{"formula": "CuAu-ordered InAlAs2", "case": "+3% biaxial strain in the (001) plane", "xc": "DFT-PBE", "lattice constant a [Å]": 4.328, "lattice constant c [Å]": 5.765}
{"formula": "K2ClBr", "sg": "R-3m, #166", "xc": "DFT-r2SCAN", "lattice constant a [Å]": 4.557, "lattice constant c [Å]": 22.36}